First-principles data

Q: What does binary-encounter-Bethe (BEB) theory on Hartree-Fock orbitals with an ωB97M-V threshold give for gaseous Se(OEt)2 (name: diethoxoselenium) (remark: not checked against measurements)?
A: The electron-impact total ionization cross section (TICS) at 10 eV is 0.350 Å², the electron-impact total ionization cross section (TICS) at 12 eV is 0.800 Å², the electron-impact total ionization cross section (TICS) at 15 eV is 2.06 Å², the electron-impact total ionization cross section (TICS) at 20 eV is 5.47 Å², the electron-impact total ionization cross section (TICS) at 30 eV is 10.9 Å² and the electron-impact total ionization cross section (TICS) at 50 eV is 15.8 Å².

Task: estimate the r2SCAN+rVV10 in VASP result for HCl adsorbed on AlN(10-10), with one OH on each top Al and one H on each top N (coverage 1.08 per nm², reacted: split into Cl (unbound) and H (on O), 1 Cl-H bond opened) (remark: not checked against measurements; the surface is metastable, as it has a lower form).
Answer: adsorption energy with surface reaction, referenced to the gas-phase molecule (exothermic negative) -0.82 eV

Task: estimate the optB88-vdW//rev-vdW-DF2 result for the reaction cyclo[C(CHC)CH(O)CHCCCH]* → cyclo[C(CH)CH(O)CHCCCH]* + C* on Ru(10-11) (remark: the same calculation in rev-vdW-DF2 missed its lab check).
Answer: energy barrier for the surface reaction from the adsorbed initial state 1.22 eV

Q: What does ωB97M-V//ωB97X-D3(BJ) give for the gas-phase dissociation GaMe2(OiPr) → GaMe2 + OiPr (remark: not checked against measurements)?
A: The dissociation energy at 0 K is 4.11 eV.

Task: estimate the r2SCAN molecular dynamics result for one impact of a neutral 5 eV Cl atom on pristine Mo(110) (arriving at 90° to the surface plane, directed at a point 0.1 Å from the highest molybdenum atom, line of approach 0.10 Å from top Mo and 1.47 Å from Mo 2.1 Å down from the top, target at 0 K, depths beneath the host's outermost atom, negative toward the vacuum) (remark: one trajectory, not a mean).
Answer: E_kin of the projectile at 69.9 fs 2.14 eV and E_kin of the projectile at 89.8 fs 1.50 eV

Task: estimate the PBE0-D3(BJ) result for the gas-phase reaction [La(iBu)3]2 → 2 La(iBu)3 (remark: not checked against measurements).
Answer: Δ_dissH(298 K) 164.0 kJ mol⁻¹ and reaction entropy at 298 K and 1 bar 204 J/(mol K)

Q: What does transition-state theory on CCSD(T)//PBE0-D3(BJ) give for the gas-phase reaction Ru(Me-amd)2(CO)2 + NH3 → Ru(NH2)(Me-amd)(CO)2 + HMe-amd (Me-amd: N,N'-dimethylacetamidinato) (remark: not checked against measurements; the saddle lies below the separated products; the reactants first form a complex; the barrier from the reactants' complex may be much higher)?
A: The log10(k′/s⁻¹), with k′ the pseudo-first-order rate constant at 100 Pa co-reactant and 200 °C is -4.9, the log10(k′/s⁻¹), with k′ the pseudo-first-order rate constant at 100 Pa co-reactant and 300 °C is -2.3 and the log10(k′/s⁻¹), with k′ the pseudo-first-order rate constant at 100 Pa co-reactant and 400 °C is -0.5.

Task: estimate the PBEsol on HSE06 geometries result for Mg on Si's site in α-quartz SiO2 (space group P3221) (charge -1, spin 1/2, about C1 symmetry, nucleus: Si with 4 O at 1.60 to 1.65 Å, 1.65 Å from the atom with the most spin) (remark: HSE06, which gave the structure, may spread the hole too far).
Answer: atomic spin population (Voronoi partitioning) -0.001 electrons

Task: estimate the r²SCAN result for diffusion of the Ti self-interstitial along the (131) twin boundary in C54 TiSi2 (with a the shortest axis and c the longest) (remark: not checked against measurements; a path might leave an antisite behind).
Answer: activation energy for migration along [10-1] 1.77 eV

Task: estimate the RPBE//rev-vdW-DF2 result for the gas-to-solid reaction forming one IrSi(s) from IrF6(g) and 4/5 Si2H6(g), with 3/5 SiHF3(g) and 21/5 HF(g) as by-products (remark: this method missed its lab check, putting depositions too far uphill).
Answer: electronic energy change of the reaction, ΔE -9.50 eV, ΔrG at 200 °C, pi = 1 bar for every gas -11.20 eV, ΔrG at 300 °C, pi = 1 bar for every gas -11.59 eV and ΔrG at 400 °C, pi = 1 bar for every gas -11.98 eV

Task: estimate the PBEsol result for As_Ga in corundum-type gallia (net charge +2 e).
Answer: d(As–O) for the 3 closest O atoms 1.83 Å, As–O stretching force constant for the 3 nearest O neighbors 9.2 eV/Å², distance from As to each of its 4th through 6th closest O neighbors 1.93 Å and k_stretch(As–O) for the 4th–6th nearest O 3.7 eV/Å²

Task: estimate the r²SCAN result for an O atom (neighbours Ga at 1.83 Å (which has 3 O), Ga at 1.86 Å (4 O), Zn at 2.18 Å (4 O); 2.8 Å from the defect) at an O vacancy (charge +1; the missing O was bonded to 1 Ga and 2 Zn; nearest metals Zn at 1.7 Å, Ga at 1.9 Å, Zn at 2.1 Å, Ga at 3.1 Å and Ga at 3.4 Å) in non-crystalline Ga-Zn oxide of metal composition Ga:Zn = 1:1 (remark: not checked against measurements; a learned potential made the glass; this form is never the stable one in HSE06).
Answer: A_iso(¹⁷O) -36.1 MHz, principal ¹⁷O HFCC (smallest in magnitude) -20.3 MHz, principal value of A(¹⁷O) with the second-largest magnitude -20.5 MHz and oxygen-17 principal hyperfine parameter A of largest magnitude -67.5 MHz